formula  symmetry  case  method  remark  surface energy γ [J m-2]
Pt<sub>3</sub>Tl (111)  Pm-3m  -  r2SCAN+rVV10  -  1.46
LaNi<sub>2</sub>B<sub>2</sub> (001)  I4/mmm  no spin  r2SCAN  -  1.61
PtTh2N2  P-3m1  (01-12) surface  r2SCAN  -  1.02
KRaAs  F-43m  (111) surface  r2SCAN+rVV10  may be polar  0.39
shandite-type Rh<sub>3</sub>Pb<sub>2</sub>S<sub>2</sub> (0001)  -  -  PBE  -  0.34
AuCa$_3$N  Pm$\bar{3}$m, cubic  (211) facet  r2SCAN+rVV10  -  0.97
Hg<sub>2</sub>CdCl<sub>6</sub> (10-12)  P-31m  -  r2SCAN+rVV10  -  0.18
TiVTc<sub>2</sub> (111)  Fm-3m  -  r2SCAN+rVV10  -  3.51
SrNi2  Fd-3m  (111) surface, another cut, no spin  PBE  -  0.76
YRh3B2  P6/mmm  (10-10) surface  r2SCAN+rVV10  -  2.45
SrLaRh<sub>2</sub>Si<sub>2</sub> (001)  P4/nmm  -  r2SCAN+rVV10  -  0.45
SrLa<sub>3</sub>AlTe<sub>3</sub> (100)  Pm-3m  -  r2SCAN+rVV10  -  0.60
CsNi<sub>5</sub>SnSe<sub>2</sub> (001)  P4/mmm  another cut, no spin  PBE  -  0.52
rock-salt indium(II) selenide (331)  Fm-3m  -  PBE  -  0.15
Li<sub>2</sub>Ac<sub>3</sub>Rh<sub>7</sub> (10-12)  P6<sub>3</sub>/mmc  -  r2SCAN  -  1.30
NiAs-type PtSn (10-10)  -  -  PBE  -  0.88
KPdTe (100)  P4/nmm  -  r2SCAN+rVV10  -  0.27
calcite-type lutetium orthoborate (11-26)  -  -  r2SCAN+rVV10  -  1.27
CsSiHSe (110)  P2<sub>1</sub>/m  -  r2SCAN+rVV10  perhaps lowered by a distortion  0.35
LaCoSi<sub>2</sub> (010)  Cmcm  -  r2SCAN  -  1.40
B2 ScMg (210)  -  -  r2SCAN  -  1.18
WC-type molybdenum monophosphide (10-10)  -  -  r2SCAN  -  2.29
BaAu (10-11)  P6<sub>3</sub>/mmc  -  PBE  -  0.40
CsTi<sub>3</sub>S<sub>6</sub> (0001)  P-31m  another cut  PBE  -  0.33
TiTc  Pm-3m  (100) surface  PBE  -  2.63
AcPdP (105)  I4<sub>1</sub>md  -  r2SCAN  -  1.10
BaBe<sub>4</sub>Si<sub>3</sub> (103)  P4/mmm  -  r2SCAN  perhaps lowered by a distortion  0.61
BaAl4  I4/mmm  (112) surface  PBE  -  0.72
BaGa2Te4  P4/nbm  (110) surface  r2SCAN+rVV10  -  0.47
Ca3Si4  Immm  (010) surface  r2SCAN  -  0.58
Ba<sub>4</sub>Pt<sub>3</sub>Au (10-10)  P-3m1  -  r2SCAN  -  0.55
LiCuSb (110)  F-43m  -  r2SCAN  -  0.82